rutile stannic oxide in #136, carbon incorporated on the oxygen sublattice (C_O), charge -1, spin 1/2, about C2v symmetry by r2SCAN on HSE06 geometries -> total carbon spin population 0.89 electrons, total oxygen spin population 0.12 electrons, total tin spin population 0.00 electrons
aqueous cleavage of the Si-H bond of Si(OSiH3)2(SiH3)-H (a cluster model of silicon's native oxide) by water, 3 further explicit waters, in pure water, associative path by PBE0-D3(BJ)/SMD//B3LYP-D4 (remark: this method missed its lab check) -> ΔG(separated reactants → reactant complex) at 25 °C 27.1 kJ mol⁻¹, ΔG_TS1 vs. isolated reactants (Si–O bond making plus 2 H transfers, T = 25 °C) 81.3 kJ mol⁻¹, free energy ΔG of the reaction intermediate referenced to infinitely separated reactants (adduct, 25 °C) 70.0 kJ mol⁻¹, relative Gibbs free energy of transition state 2 at 25 °C (Si–H bond cleavage plus 2 H transfers, separated reactants = 0) 86.7 kJ mol⁻¹, ΔG(separated reactants → product complex) at 25 °C -71.8 kJ mol⁻¹
Rh in Fm-3m, free-standing 2.28 nm thick (100) film, 12 atomic layers by DFT (r2SCAN) (remark: this method missed its lab check on elements' work functions) -> electron work function 5.08 eV
the aqueous conversion of [Hg(C2H8N2)(H2O)3]²⁺ (distorted square pyramidal, singlet, ligand bound by 2 amine N) to [Hg(C2H9N2)(OH)]²⁺ (linear, singlet, ligand bound by 1 amine N, protonated at amine N), balanced by liquid water; ligand, in any protonation state: ethylenediamine by r2SCAN-D4/SMD//B3LYP-D4 with no outer waters (remark: not checked against measurements) -> standard ΔG at 25 °C -18.9 kJ mol⁻¹
Sn in place of one Si atom 1.9 Å below the Si-terminated PtSi(011) surface, axes b < a < c by rev-vdW-DF2 (remark: this method missed its lab check on pure metals; metastable, as the impurity lies lower away from the site) -> energy to substitute tin for silicon, with solid α-tin and solid silicon as reservoirs 0.89 eV, energy change on moving the impurity to this site from an equivalent site 5.1 Å below the surface -0.01 eV
the aqueous equilibrium C5H8NO4⁻ ⇌ C5H7NO4²⁻ + H⁺, ligand, in any protonation state: L-glutamate by ωB97M-V/SMD//B3LYP-D4 with 12 explicit outer waters plus a DLPNO-CCSD(T) correction found without them (remark: the method's mean absolute error on like measurements is 1.0 log units) -> −log Ka at 25 °C 10.3
O vacancy with added S near the amorphous Al2O3/amorphous In3GaZn2O8 interface, 0.4 Å into the amorphous In3GaZn2O8 from interface 1 by hybrid DFT (HSE06) (remark: one site in one model; one charge is only metastable; the glass itself may hold the carrier; the passivant doesn't stay bonded at the defect; includes a wider rearrangement of the stack; an unsure charge correction; this method missed its lab check) -> (+4/+3) charge transition level above the a-In3GaZn2O8 VBM 3.14 eV
dehydrated a-SiO2 (1.4 free OH nm⁻², strained and exposed Si), reaction AsH3 → AsH2* + H* (with the H going to the surface's O, opening one of the surface's Si-O bonds), 1.45 nm² cell by ωB97M-V//r2SCAN+rVV10 (remark: not checked against measurements; one patch of a glass that a learned potential made; the slab has a lower form) -> E(adsorbed products) − E(separated reactants) -1.23 eV
gas-phase reaction Ir(EtCp)(cod) → Ir(cod) + EtCp, cod: 1,5-cyclooctadiene by a collision-limit estimate on ωB97M-V//PBE0-D3(BJ) with Lindemann falloff (remark: not checked against measurements) -> log10 of the upper limit to the rate constant in s⁻¹ at 300 °C in 100 Pa of N2 -22.4
gas-phase dissociative ionization e⁻ + GeCl3(dmae) → GeCl2(dmae)⁺ + Cl + 2 e⁻, dmae: 2-dimethylaminoethoxo by B2GP-PLYP-D3(BJ)//ωB97X-D3(BJ) (remark: not checked against measurements) -> thermochemical threshold at 0 K 9.32 eV
a-InGaZnO4, Ga atom (neighbours O at 1.90, 1.94, 2.02 and 2.15 Å; H at 1.56 Å; nearest metal Ga at 2.95 Å; 1.56 Å from the defect) at an O vacancy holding one H (charge -1; as H on metal; the missing O was bonded to 2 Ga and 1 Zn; nearest metals Ga at 1.9 Å, Zn at 2.5 Å, Ga at 2.9 Å, Ga at 3.1 Å and In at 3.6 Å) by HSE06 on r2SCAN geometries (remark: such values missed their lab check; a learned potential made the glass; metals trap two of the electrons, and in HSE06 such forms are almost never as stable as charge +1; includes a lasting rearrangement of the glass) -> ⁷¹Ga NMR quadrupolar coupling parameter C_Q -25.8 MHz, quadrupolar asymmetry 0.73
clean Mo(110) surface, surface Mo atom (bonded to 10 Mo, and to S of the adsorbate; level with the adsorbate-free surface's top heavy atom; one of 3 alike) beside reacted SOCl2 (split into S (on Mo), O (on Mo) and 2 × Cl (on Mo)), coverage 0.89 per nm² by r2SCAN+rVV10 (remark: other products may be lower) -> shortest Mo–Mo bond 2.65 angstrom, Mo-Mo bond length (max) 3.30 angstrom, substrate–adsorbate bond distance d(Mo–S) 2.40 angstrom
rock-salt ScSe in Fm-3m, r2SCAN structure by DFT (r2SCAN) (remark: the lattice has imaginary phonons at 295 K in one or more functionals) -> ρλ at constant λ 9.57 ×10⁻¹⁶ Ω m²
gaseous trifluoroiodomethane (CF3I), I atom (bonded to C), isolated molecule by r2SCAN ΔSCF on r2SCAN+rVV10 geometries -> I 3d5/2 BE (vs. E_vac, one-point calibration to experiment) 627.61 eV, ΔBE(I 3d5/2) vs. I bonded to H in HI(g) 0.05 eV, initial-state contribution to the iodine 3d5/2 chemical shift from iodine bonded to hydrogen in HI vapour 0.45 eV, final-state term of ΔBE(I 3d5/2) vs. gas-phase HI (reference I bonded to H) -0.40 eV
OsAl in #221, fluorine interstitial (F_i), under 1 bar of F2, if no compound forms by r2SCAN+rVV10 on rescaled r2SCAN geometries (remark: not checked against measurements) -> log₁₀ ceq (dissolved F atoms per host atom, T = 100 °C) -18.8, log₁₀ ceq (dissolved F atoms per host atom, T = 400 °C) -12.0, log₁₀ ceq (dissolved F atoms per host atom, T = 800 °C) -8.8
Ta at the (10-13)[1-210] symmetric tilt boundary in hexagonal close-packed Ru, substituting for Ru, 4.5 solute atoms per nm² by DFT (r2SCAN) -> d_min(Ta-Ta) 2.70 angstrom, closest Ta-Ru approach 2.75 angstrom, tantalum solute charge by Bader partitioning 1.14 e, increase in normal expansion over the pure, solute-free grain boundary 0.10 angstrom
interstitial H atom in the vicinity of the a-HfO2/a-In3GaZn2O8 interface, 6.3 Å into the amorphous In3GaZn2O8 from interface 1, bonded to 1 O at charge +1, bonded to 2 In at charge -1 by hybrid DFT (HSE06) (remark: one site in one model; one charge is only metastable; this method missed its lab check; includes rebonding) -> optical (vertical) transition level ε_opt(0→+1) with respect to the valence band maximum of amorphous In3GaZn2O8 -0.06 eV, Franck-Condon shift in the final state of the 0 → +1 charge transition 5.23 eV, configuration-coordinate difference ΔQ between the +1 and 0 charge states 10.3 amu^½ Å
ferroelectric orthorhombic hafnia, vanadium incorporated on the hafnium sublattice by DD-RSH-CAM -> dNN(V–O) at q = -2 2.10 angstrom, displacement of V from the lattice site in charge state -2 0.22 angstrom, dNN(V–O) at q = -3 2.10 angstrom, displacement of V from the lattice site in charge state -3 0.22 angstrom
InP(110) surface carrying 1.4 adsorbed fluorine atoms per nm², with no adsorbates beforehand, removal of one surface atom as InF(g), 1.47 nm² cell by rev-vdW-DF2//r2SCAN+rVV10 (remark: not checked against measurements; an upper bound) -> E_removal (easiest site found, any ligands from the surface) 1.99 eV
amorphous In-Ga-Zn oxide (In:Ga:Zn = 1:2:1), Ga atom (bonded to 4 O; to 5 O without the defect; 3.61 Å from the defect) at interstitial H (charge -1; as H on metal; nearest metals Ga at 1.7 Å, Zn at 1.7 Å, Ga at 2.5 Å, Zn at 2.7 Å and Ga at 3.0 Å) by DFT (r2SCAN) (remark: not checked against measurements; a learned potential made the glass; usually not the lowest form at this charge; includes a lasting rearrangement of the glass; without the cell's charged background, about 0.2 eV higher per unit of positive charge; with the core hole its sign may differ) -> Ga 1s binding energy shift without final-state effects, relative to the Ga average in the defect-free film -0.04 eV, initial-state chemical shift of the Ga 1s XPS binding energy from the same atom's defect-free value 0.16 eV
clean TiN(100), reaction [C2H3O2]* + MoCl5 → Cl* + [C2H3O2]MoCl4* at a full inhibitor layer of acetic acid (bound by AcOH → C2H3O2* + ½ H2; 5.6 per nm²), 1.78 nm² cell by r2SCAN+rVV10 (remark: not checked against measurements; from a constrained structure, not a true saddle) -> TS energy relative to separated reactants -1.32 eV
monoclinic (P21/c) Hf0.5Zr0.5O2 with La on 6.25% of the cation sites, compensating vacancies on 1.56% of the O sites and uncompensated vacancies on 1.56% of the O sites, stress-free, one quasi-random Hf15Zr15La2O62 cell by hybrid DFT (HSE06) (remark: not checked against measurements) -> orientationally averaged static dielectric constant, clamped cell 19.2, average ion-clamped dielectric constant ε∞ 4.56, lowest principal static κ at fixed strain 16.3, middle eigenvalue of the static dielectric tensor at fixed strain 19.8, highest principal static k value at fixed strain 21.5
gas-phase reaction NiI2 → NiI + I by a collision-limit estimate on ωB97M(2)//PBE0-D3(BJ) with Lindemann falloff (remark: not checked against measurements; spin-orbit coupling is treated only roughly) -> log10 of the upper limit to the rate constant in s⁻¹ at 300 °C in 100 Pa of N2 -9.4
dissociation of SiI3N(C(CH3)(NCH3))(CH3)* into SiI2N(C(CH3)(NCH3))(CH3)* and I* on Si-terminated IrSi(011) (b < a < c setting) by rev-vdW-DF2 (remark: this method missed its lab check; a lower, chelated state may have been missed) -> energy barrier for the surface reaction from the adsorbed initial state 0.04 eV
tetragonal (P42/nmc) phase of Hf0.5Zr0.5O2 doped with Sm on 6.25% of cation sites, with 1.56% of the O sites vacant for charge compensation, stress-free, one quasi-random Hf15Zr15Sm2O63 cell by r2SCAN+rVV10 (remark: the tetragonal cell is distorted, and is tetragonal only on average) -> mass density ρ 8.228 g/cm3, effective polar phonon frequency 229 cm-1
SiO2 on the polar faces of 4H-SiC (model 3), O atom (bonded to 2 Si at 1.65 to 1.67 Å with an angle of 136°; 1.0 Å into the amorphous SiO2 from the interface at the Si face (0001) of 4H-SiC) in a stack by HSE06 ΔSCF (remark: atoms' shifts narrowly missed their lab check; one small model of the interface) -> O 1s binding energy shift relative to the average inside the amorphous SiO2 -0.76 eV
S at the coincidence-site interface joining Mo(001) to TiN(001), one solute atom per 0.79 nm², matched at 8:9 surface cells, rotated by 45°, TiN strained by -0.7% and -0.7% by DFT (r2SCAN) (remark: not checked against measurements; an idealized interface, with no sites tried inside the TiN) -> minimum segregation energy over all sites, relative to a substitutional site in bulk Mo (negative if bound) -2.79 eV
diamond cubic silicon in #227, substitutional iridium dopant (Ir_Si) by DFT (r2SCAN) (remark: the spin is unsure) -> unpaired electron number in the q = +1 state 0.0, unpaired electron number in the q = 0 state 1, unpaired electron number in the q = -1 state 0.0, Ir local moment for q = 0 (PAW sphere) 0.22 μB
Sn at the Σ9 symmetric tilt grain boundary with [1-10] tilt axis and (221) habit plane in fcc Au, one solute atom per 0.77 nm² by DFT (r2SCAN) (remark: only its sign was checked against measurements) -> effect of solute on work of separation, per solute atom, Rice-Wang (positive = cohesion-enhancing, negative = embrittling), ground-state solute site on either fracture surface -0.66 eV, ΔW_sep (solute at its lowest-energy fracture-surface site) -0.14 J m-2
3R-indium monoselenide, boron incorporated on the selenium sublattice (B_Se), on the 3a site with 3 In neighbours at a mean 2.65 Å by r2SCAN+rVV10 with HSE06 band edges -> acceptor level (0/-1) above Ev 0.38 eV, acceptor level (0/-1) below Ec 0.77 eV
gaseous tetraethoxygermane (Ge(OEt)4), C atom (bonded to 3 H and C; one of 4 alike), isolated molecule by r2SCAN on r2SCAN+rVV10 geometries -> ground-state Bader charge of C 0.01 e, net Bader charge of the core-ionized carbon atom, core-hole charge included -1.10 e
adsorbate-free (111) surface of CoSi2 with Si/Co/Si as its top three atomic layers, C atom (in CH3; bonded to 3 H, and to Si of the surface; one of 2 alike) of reacted AlMe3 (split into CH3Al (on Co and Si) and 2 × CH3 (on Si)), coverage 0.91 per nm² by r2SCAN on r2SCAN+rVV10 geometries (remark: other products may be lower) -> ground-state Bader charge of C -0.70 e, net Bader charge of the core-ionized carbon atom, core-hole charge included -1.38 e, ΔN_Bader of the adsorbate (core-hole state minus ground state, overestimates charge transfer) 0.45